Computed values

Ta2CrWN4 (Pm); DFT (PBEsol); calculated density: 13.60 g/cm3; average nearest-neighbor distance ⟨dNN⟩: 2.132 Å; W–neighbour distance averaged over the 6 closest atoms: 2.141 Å; Cr–neighbour distance averaged over the 6 closest atoms: 2.149 Å
ordered In0.25Ga0.25Al1.5BAs3 (P1); DFT (PBE); calculated density: 4.335 g/cm3; average nearest-neighbor distance ⟨dNN⟩: 2.260 Å; a-axis lattice constant: 6.743 Å; lattice parameter b: 7.698 Å; cell length c: 10.24 Å; Ga–neighbour distance averaged over the 4 closest atoms: 2.456 Å
Fe3Co2Pt (Cmmm); DFT (PBEsol); calculated density: 11.38 g/cm3; average nearest-neighbor distance ⟨dNN⟩: 2.491 Å; Pt–neighbour distance averaged over the 12 closest atoms: 2.571 Å
ordered In0.4Al0.6Sb (Imm2); DFT (r2SCAN); calculated density: 4.821 g/cm3; average nearest-neighbor distance ⟨dNN⟩: 2.702 Å; a-axis lattice constant: 4.475 Å; lattice parameter b: 22.39 Å; cell length c: 6.321 Å; In–neighbour distance averaged over the 4 closest atoms: 2.817 Å